Computed values

At the r2SCAN+rVV10 level, the (10-11) surface of K2As (R-3m) shows a surface energy of 0.33 J/m2.
At the r²SCAN level, interstitial F in Mn2FeGe3 (Cmmm) shows a binding energy of one added F atom of 2.84 eV, a volume that one added F atom takes up of 5.2 Å³ and a change of the cell's net moment with one F atom added of 0.13 μB.
At the the study of a defect (r2SCAN, against HSE06's band edges) level, interstitial Co in triclinic CaSi2O5 shows a defect's formation energy in mid-gap, under the growth that favours it of 3.64 eV and an interstitial's formation energy in mid-gap, from its element of 3.64 eV.
According to HSE, Ge3Te2Se (P3m1) has a theoretical least direct gap of 0.92 eV and a theoretical band gap with spin-orbit coupling of 0.58 eV.
According to r²SCAN, a (221) slab of Ni5Zn2Si (Cmmm) (treated as non-magnetic) has a work function of 4.95 eV.
At the r2SCAN+rVV10 level, CaCdSi2P4 (I-4) shows a net moment of 0.00 μB/atom.
According to GW (G0W0@r2SCAN), GaGeO3 (P-31m) (start: r²SCAN) has a theoretical band gap of 4.67 eV.
At the derived from HSE06, and from the study of doping limits (r2SCAN, against HSE06's band edges) level, rhombohedral Al4C3 shows a span between the two doping limits of 2.21 eV.
According to r2SCANh, NaTl7Ti8W8O40F8 (Cm) has a theoretical band gap of 4.22 eV.
According to r²SCAN, the (001) surface of GdAlO3 perovskite (Pnma) has a surface energy of 1.75 J/m2.
At the r²SCAN level, the (100) surface of Ti2VTe4 (C2/m) (slab: large) shows an adsorption energy of H by r2SCAN of 0.09 eV.
According to HSE, a neutral O vacancy in Sr2MgTeO6 (C2/m) has a change of the net moment by a vacancy of 0.00 μB.
At the a calculation of effective masses (r2SCAN on HSE06's structure, without spin-orbit coupling) level, Zn2InPN4 (Pmn21) shows a holes' distance to the next band at their edge of 0.36 eV.
According to r²SCAN, La6NbO12 (R-3) has an energy of formation of -3.48 eV/atom.
At the r²SCAN level, a (010) slab of ScTi4N5 (Immm) shows a work function of 2.61 eV.
According to r²SCAN, Ho2Rh3Ga (P-3m1) has a density of 11.32 g/cm³, an energy above competing phases of 59 meV/atom and a states at Fermi level of 0.25 per eV per atom.